First-principles data

Sn2Ta5V (space group P-4m2) by r2SCAN -> average net Bader charge per Ta atom 0.25 e, average net Bader charge per V atom 0.60 e, average net Bader charge per Sn atom -0.92 e
SrPt4Si12 (space group Im-3) by r2SCAN -> average net Bader charge per Sr atom 1.41 e, average net Bader charge per Pt atom -1.71 e, average net Bader charge per Si atom 0.45 e